DFT results

compound, space group, system, theory, remark, result
Sc8FeCu2, C2/m, "(110) surface, 4.5 Å film", LDA, -, theoretical band gap 0.0 eV
Zn3Mg4(0001) surface, "P63/m, hexagonal", film thickness 4.6 Å, optPBE-vdW, doubtful: it includes the strain energy of another functional's geometry, surface energy 0.7 J/m²
Ga2TiHf3Si4, "Cm, monoclinic", -, PBEsol, -, density of states within about 0.4 eV of the Fermi level 0.444 states/eV per atom; energy of mixing from Hf2GaSi2 and Ti2GaSi2 in the Immm structure 9.824 meV/atom
BiAgFr2Cl6, "Fm-3m, cubic", "Mg replacing Bi, on 1 of 4 sublattice sites", HSE06, -, theoretical widest gap near the Fermi level 2.685 eV; theoretical gap between filled and empty levels 0.000 eV
AlAu2Ag6, "Immm, orthorhombic", -, vdW-DF2, -, energy of formation -0.1 eV per atom
Cu5ScY4(110) surface, "P4/mmm, tetragonal", film thickness 9.6 Å, HSE06, -, work function 3.2 eV
VTi2WC4, "R3m, rhombohedral", -, PET-OMAD-S (machine-learned potential), -, energy of formation -0.6 eV per atom
InNiLi2, "F-43m, cubic", "Co replacing Ni, 25% Co substitution", LDA, -, density of states within about 0.4 eV of the Fermi level 0.489 states/eV per atom; spin polarisation near the Fermi level -3.91 %; net spin moment of the cell 0.435 μB; largest spin moment on one atom 0.522 μB
Ga2In3Tl3C6, "Pm, monoclinic", -, PBEsol, -, theoretical band gap 0.0 eV
Zr2Hf3S2Se8, "Cm, monoclinic", "two-dimensional (2D) nanosheet, 1-layer-thick film", rVV10, -, electron affinity 5.2 eV
SrAs, "P-6m2, hexagonal", "neutral Sr vacancy (site 1 of 2), 32-atom supercell", r2SCAN, -, mean outward shift of the defect site's first shell of neighbours -0.033 Å; largest shift of a host atom 0.095 Å
Zn3Au2, "Fdd2, orthorhombic", -, r²SCAN+D4, -, volume 15 Å³ per atom